Within DFT (PBEsol), Si substituting for Mo at a ⟨100⟩ edge dislocation in Mo (Im$\bar{3}$m, #229) (dislocation with b = ⟨100⟩ lying along ⟨011⟩ in the (011) slip plane, defect–image distance 8.9 Å along the line) (remark: the same calculation in r2SCAN missed its lab check in other metals) is found to have an E$_{b}$ to the dislocation, positive if attractive of 1.76 eV. Within ωB97M-V//r2SCAN+rVV10, the reaction [C2H3O2]* + HfCl4 → Cl* + [C2H3O2]HfCl3* at a full inhibitor layer of acetic acid (bound by AcOH + OH* → C2H3O2* + H2O; 6.7 per nm²), less one molecule per cell, on amorphous HfO$_{2}$ film surface with an areal OH density of 6.7/nm² (surface cell area 1.19 nm²) (remark: not checked against measurements; in the adsorbed product the ligand only bridges to the surface; one patch of a glass that a learned potential made) is found to have an energy change of reaction from isolated reactants to adsorbed products of -1.79 eV.